DFT results

* KCO2H (0 1 0) surface (Cmcm, No. 63), 10.2 Å thin film: DFT-PBEsol surface energy 0.28 J/m²
* Cs2PaF7 (C2/c), (001) surface, 13.9 Å film: DFT (r2SCAN) surface energy 0.20 J/m²
* CuMnSrTe3 (0 0 1) surface (P21/m, No. 11), 9.0 Å thin film: hybrid DFT (HSE06) (remark: doubtful: it includes the strain energy of another functional's geometry) surface energy 0.22 J/m²
* CaCuMg (1 0 0) surface (P4/nmm, No. 129), 4.2 Å thin film: PET-OMat-S (machine-learned potential) surface energy 0.63 J/m²
* BaNi2Ga2 (I4/mmm), (100) surface, 6.2 Å film: HSEsol (remark: doubtful: it includes the strain energy of another functional's geometry) surface energy 0.97 J/m²
* Al3BNP3 (0 1 0) surface (Cm, No. 8), 8.7 Å thin film: DFT-PBEsol surface energy 0.60 J/m²
* YZn3 (0 0 1) surface (Pnma, No. 62), 14.9 Å thin film: PET-OMAD-S (machine-learned potential) surface energy 1.14 J/m²
* pyrite-type LiO2 (0 0 1) surface, 7.2 Å thin film: HISS (remark: doubtful: it includes the strain energy of another functional's geometry) surface energy -0.82 J/m²
* VP4 (C2/c), (001) surface, 8.1 Å film: DFT (r2SCAN) surface energy 1.00 J/m²
* AlAu (0 1 0) surface (Pnma, No. 62), 7.0 Å thin film: r²SCAN+SOC surface energy 1.26 J/m²
* Al2Co3Mg (1 1 0) surface (P4/mmm, No. 123), 4.0 Å thin film: DFT-PBEsol surface energy 1.95 J/m²
* Ag4Ti (1 0 0) surface (I4/m, No. 87), 12.8 Å thin film: DFT (r2SCAN) surface energy 1.64 J/m²
* BiCuS2 (11-20) surface (R-3m, No. 166), 10.4 Å thin film: DFT (r2SCAN) surface energy 0.35 J/m²
* AuIn4PdSr2 (0 1 0) surface (Amm2, No. 38), 9.1 Å thin film: hybrid DFT (HSE06) (remark: doubtful: it includes the strain energy of another functional's geometry) surface energy 0.84 J/m²
* ThNCl (P4/nmm), (101) surface, 10.5 Å film: r²SCAN+D3(BJ)-ATM (remark: doubtful: the cell's symmetry or starting geometry may have kept it from a lower structure) surface energy 1.27 J/m²
* AgBr4Cs5 (1 1 0) surface (I4/mmm, No. 139), 7.2 Å thin film: DFT-PBEsol surface energy 0.08 J/m²